Simulation summary

At the r2SCAN level, MnP-type WP (space group Pnma) shows a bulk modulus of 229 GPa.

At the r2SCAN level, monoclinic Rh4GeSb2P (space group Pm, monoclinic) shows a density of 9.40 g/cm³, an energy above competing phases of 85 meV/atom, a cohesive energy of 4.82 eV/atom and a states at Fermi level of 0.37 per eV per atom.

According to DD-r2SCANH with spin-orbit coupling, CaI2 (space group P-3m1) has an excess of the least direct gap over the band gap by DD-r2SCANH of 0.72 eV.

According to r2SCAN, a crystal of WS2 with niobium doping of 10^20.17 per cm³, thermally annealed at 600 °C following 1050 °C growth at anion share 0.6 under hydrogen at 10^−3.5 bar (remark: hydrogen from H2 or its compound with the anion, whichever gives it the lower chemical potential; an upper limit) has a log10 of the compensating charge per cm³ of 12.

At the golden rule on k·p from HSE with spin-orbit coupling, exact exchange interpolated by composition level, Ga2In2As3P shows a radiative coefficient B of 1.01 10⁻¹⁰ cm³/s.

At the r2SCAN level, a monoclinic Lu2Hf(40-1) slab (space group C2/m, monoclinic) shows a work function of 3.38 eV.

At the PBEsol level, Cu: the Cu(111) surface with 1 Cl, 2 Cu and 1 S added, structure 3a6598 shows an energy from the start of 0.26 eV.

At the r2SCAN level, triclinic Li4TeO5 (space group P-1, triclinic) shows a density of 4.29 g/cm³, an energy above competing phases of -45 meV/atom and a cohesive energy of 4.19 eV/atom.

According to HSE06, rhombohedral TlScTe2 (space group R-3m, rhombohedral) has a calculated band gap of 0.51 eV.

According to r2SCAN, orthorhombic ScThAsTe2 (space group Cmcm, orthorhombic) has a volume of 28.6 Å³/atom.

At the r2SCAN+rVV10 level, tetragonal Sr2ZnN2 (space group I4/mmm, tetragonal) shows a net magnetic moment of 0.00 μB/atom.

At the r2SCAN level, monoclinic Na9(N3)Cl8 (space group C2/m, monoclinic) shows an electronic permittivity by r2SCAN of 2.40.

According to r2SCAN+rVV10, triclinic Pb2(HF2)(PF6)F2 (space group P-1, triclinic) has a net magnetic moment of 0.00 μB/atom.

According to r2SCAN+rVV10, hexagonal NaCuTe (space group P6_3/mmc, hexagonal) has a net magnetic moment of 0.00 μB/atom.

According to r2SCAN+rVV10, monoclinic NpO3F (space group Cm, monoclinic) has a density of 7.02 g/cm³, an energy above competing phases of 154 meV/atom and a cohesive energy of 5.53 eV/atom.

According to DD-r2SCANH with spin-orbit coupling, rhombohedral RbAuF6 (space group R-3, rhombohedral) has an excess of the least direct gap over the band gap by DD-r2SCANH of 0.02 eV.

At the HSE06, with the vacuum from r2SCAN+rVV10 level, the (110) surface of sulvanite-type Cu3TaSe4 (space group P-43m) shows an ionisation energy by HSE06 of 5.25 eV and an electron affinity by HSE06 at the most stable face of 2.81 eV.

According to r2SCAN+rVV10, HfOS (space group P213) has a formation energy of -2.85 eV/atom.

According to r2SCAN, orthorhombic ErBiGeO5 (space group Pbca, orthorhombic) has a density of 7.93 g/cm³ and an energy above competing phases of -23 meV/atom.

At the DD-r2SCANH with spin-orbit coupling level, SrPbF4 (space group P4/nmm) shows an excess of the least direct gap over the band gap by DD-r2SCANH of 0.51 eV.

According to r2SCAN, trigonal CuS (space group P-3m1, trigonal) has a formation energy of -0.18 eV/atom. As measured, CuS (P63/mmc) has a formation enthalpy of -53.1 kJ/mol (298 K).

At the r2SCAN+rVV10 level, tetragonal Nb2Sn5 (space group P4/mbm, tetragonal) shows a density of 8.29 g/cm³, an energy above competing phases of 245 meV/atom, a cohesive energy of 4.30 eV/atom and a states at Fermi level of 0.68 per eV per atom.

According to PBE0, rhombohedral Li2Ca2O3 (space group R-3m, rhombohedral) has a formation energy of -2.52 eV/atom.

At the r2SCAN level, orthorhombic RbLi3ZnO3 (space group Cmme, orthorhombic) shows a formation energy of -1.76 eV/atom.

According to RPBE, the (001) surface of LuRu2P2 (space group I4/mmm) has an adsorption energy of whole N2 in RPBE of -0.45 eV.

At the r2SCAN+rVV10 level, an orthorhombic PtIrBrCl7(001) slab (space group C222, orthorhombic) shows an ionization energy of 7.29 eV.

According to r2SCAN, K2BeO2 (space group P21/c) has a bulk modulus of 40 GPa.

According to r2SCAN, a tetragonal CaPtSi3(101) slab (space group I4mm, tetragonal) has a surface energy of 1.08 J/m2.

According to r2SCAN, orthorhombic Li3GaO3 (space group C222_1, orthorhombic) has a volume of 9.6 Å³/atom.

According to r2SCAN, a tetragonal ZnAl8As9(332) slab (space group I-4m2, tetragonal) has a surface energy of 0.82 J/m2.

At the r2SCAN+rVV10 level, YPd2Bi (space group Fm-3m) shows a volume of 20.2 Å³/atom.

According to PBE perturbation theory for the electronic part and Born charges, with r2SCAN-D4 force constants, zeolitic SiGeO4 (IZA code LAU) with S at 1 bridging sites has a static permittivity of 3.90.